Computed values

1. zirconium germanate (001) deposited on rubidium bromide (100): r2SCAN+rVV10 work of separation 0.372 J/m², shortest distance across 2.99 Å, interface dipole 1.26 eV
2. titanium nitride (100) deposited on indium phosphide (100): r2SCAN+rVV10 (remark: this method failed a lab check: work of separation) work of separation 1.07 J/m²
3. lutetium nitride (100) deposited on Ca3SnO(100): r2SCAN+rVV10 work of separation 1.21 J/m², shortest distance across 2.18 Å, interface dipole 0.521 eV
4. Fm-3m SrF2(111) on P63/mmc Li3P(0001): r2SCAN+rVV10 work of separation 1.07 J/m², shortest distance across 1.78 Å, interface dipole 0.445 eV